DFT results

crystal; space group; system; method; remark; energy of substitution [eV]
Pt5PdSe12; C2/m, monoclinic; point defect Br_Se (site 4 of 4), substituted fraction x = 1/24; HSE06+D3(BJ); doubtful: it includes the strain energy of another functional's geometry; 0.4
AlB2-type yttrium disilicide; -; point defect In_Y, substituted fraction x = 1/8; AM05; doubtful: it includes the strain energy of another functional's geometry; 3.6
Fe2Co3Ni3; P-1, triclinic; point defect Pt_Fe, substituted fraction x = 1/8; r2SCAN; doubtful: it includes the strain energy of another functional's geometry; -0.5
La4Pd2Sn5; C2/m; Ca substituting for La (15-fold site), 1 in 12; PBEsol; -; 0.6
La3TiBi5; P63/mcm, hexagonal; point defect K_La, substituted fraction x = 1/12; PET-MAD-S 1.6 (machine-learned potential); -; 1.9
ScZrPd6; P4/mmm, tetragonal; point defect Hf_Zr, substituted fraction x = 1/4; LDA; doubtful: it includes the strain energy of another functional's geometry; -0.2
alpha-nickel(II) molybdate; -; point defect Zr_Mo (site 2 of 2), substituted fraction x = 1/4; r2SCAN; -; -0.7
NaPb2O6I; P21/c, monoclinic; point defect P_O (site 1 of 3), substituted fraction x = 1/24; PBEsol; -; 4.6
Sc4NS; C2/m, monoclinic; point defect P_S, substituted fraction x = 1/6; LDA; doubtful: it includes the strain energy of another functional's geometry; 1.4
MgAl2; Fddd, orthorhombic; point defect Ge_Al (next to 8 Al and 4 Mg), substituted fraction x = 1/16; PBEsol; -; 0.0
TiRhZn; P-3m1; Nb substituting for Ti, 1 in 12; LDA; doubtful: it includes the strain energy of another functional's geometry; 1.1
Sb8Te3; C2/m, monoclinic; point defect I_Te (6-fold site), substituted fraction x = 1/9; r2SCAN; doubtful: it includes the strain energy of another functional's geometry; 0.3
LaCu4P3; P4/mmm, tetragonal; point defect C_P (4-fold site), substituted fraction x = 1/12; PBEsol; -; 3.3
Ga2Te5 (digallium pentatelluride); I4/m, tetragonal; point defect Rh_Ga, substituted fraction x = 1/8; HSE06; doubtful: it includes the strain energy of another functional's geometry; 1.1
LiGaSi2O6 clinopyroxene; C2/c, monoclinic; point defect Ge_Si, substituted fraction x = 1/8; HSE06; -; 3.8
zeta′-Au5Sn; -; point defect Pb_Sn, substituted fraction x = 1/4; r2SCAN+rVV10; -; 0.3
Au4Cu4Ge; I4/mmm; In substituting for Au, 1 in 12; TM; doubtful: it includes the strain energy of another functional's geometry; -0.1
Cu3Au-type NbIr3; -; point defect Pb_Ir, substituted fraction x = 1/24; LDA; doubtful: it includes the strain energy of another functional's geometry; 2.9
chalcopyrite CuGaTe2; I-42d; Li substituting for Cu, 1 in 8; PBEsol; -; -1.3
Hf4GaGeC2; P-6m2, hexagonal; point defect Zr_Hf (site 2 of 2), substituted fraction x = 1/16; PBEsol; -; 0.0
NaMgLaWO6; C2/m; Sr substituting for Na, 1 in 4; HSE06; doubtful: it includes the strain energy of another functional's geometry; -0.9
Cd7SSe2Te4; Cm, monoclinic; point defect Hg_Cd (site 4 of 7), substituted fraction x = 1/14; LDA; doubtful: it includes the strain energy of another functional's geometry; 0.7
PbSi2C3; P3m1; Ga substituting for Si (site 1 of 4), 1 in 12; PET-MAD-S 1.6 (machine-learned potential); -; 1.2
V9Se8; P1; Cl substituting for Se (site 2 of 8), 1 in 16; r2SCAN+SOC; doubtful: it includes the strain energy of another functional's geometry; 0.7